Calculations on the reaction GeH3SiH3(g) → GeH3* + SiH3* (dissociative adsorption) at two neighbouring rebonded atoms at a step's foot (bare Si and bare Si) on otherwise H-covered Si(001)-(2×1) with SB steps (rebonded) (surface cell area 4.73 nm²) with transition-state theory on r2SCAN+rVV10 (remark: this method missed its lab check on barriers) yield a log10(rate/s⁻¹) per free site from the gas at 1 Torr, 400 °C of 2.8, a log10(rate/s⁻¹) per free site from the gas at 1 Torr, 600 °C of 2.5, a log10(rate/s⁻¹) per free site from the gas at 1 Torr, 800 °C of 2.3, a log10(rate/s⁻¹) per free site from the gas at 1 Torr, 1000 °C of 2.2, a log10 of the rate constant in s⁻¹ from the adsorbed state at 400 °C of 10.9 and a log10 of the rate constant in s⁻¹ from the adsorbed state at 600 °C of 11.2.

With transition-state theory on ωB97M-V//r2SCAN+rVV10 with a CCSD(T) cluster correction, we obtain for the reaction O-Mg(C5H5)* + H2O → O-Mg(OH)* + CpH (co-reactant's ligand exchange; following O-H* + MgCp2 → O-Mg(C5H5)* + CpH; the grafted Mg is bonded to one O and one OH of the surface) on α-cristobalite SiO2(101) terminated by 4.9 non-geminal single silanol groups per nm² (surface cell area 1.63 nm²) (remark: r2SCAN+rVV10 missed its lab check on barriers; the products lie above the transition state) a log10(rate/s⁻¹) per free site from the gas at 1 Torr, 200 °C of 3.6, a log10(rate/s⁻¹) per free site from the gas at 1 Torr, 300 °C of 3.3, a log10(rate/s⁻¹) per free site from the gas at 1 Torr, 400 °C of 3.1, a log10 of the rate constant in s⁻¹ from the adsorbed state at 100 °C of 2.9, a log10 of the rate constant in s⁻¹ from the adsorbed state at 200 °C of 5.0 and a log10 of the rate constant in s⁻¹ from the adsorbed state at 300 °C of 6.4.